r2SCAN+D3(BJ) predicts that ZrSSe (P3m1) (at 3 GPa) has a unit-cell parameter a of 3.677 Å, a c of 5.747 Å, a ρ$_{calc}$ of 4.991 g/cm^3, a nearest-neighbor distance averaged over all atoms of 2.585 Å, a distance from sulfur to the closest atom in its first coordination shell of 2.542 Å and a longest S–X distance (X = first-shell neighbor) of 2.542 Å.